crystal; system; theory; result
gaseous LaCl3(PMe3)⁺; doublet, cation of: trichloro(trimethylphosphine)lanthanum; ωB97X-D3(BJ); "La-Cl distance (center to ligand) 2.579 Å; La-P distance 3.433 Å; smallest Cl-La-Cl angle 102 degrees; largest Cl-La-Cl angle 103 degrees; smallest Cl-La-P angle 64 degrees; largest Cl-La-P angle 65 degrees"
gaseous LaCl2(OtBu); name: (tert-butoxo)dichlorolanthanum; ωB97X-D3(BJ); "La-Cl distance (center to ligand) 2.626 Å; La-O distance 2.127 Å; Cl-La-Cl angle 121 degrees; smallest Cl-La-O angle 114 degrees; largest Cl-La-O angle 115 degrees"